compound & symmetry & theory & remark & low-frequency dielectric constant \\
\hline
AlNa3AsP & C2/m & PBEsol & doubtful & 18 \\
Li3HF2 & C2/c & PBEsol & - & 9 \\
Cs2SbF5 & Cmcm & r2SCAN & - & 7 \\
MgZnSSe & P-4m2 & r2SCAN+D4 & - & 8 \\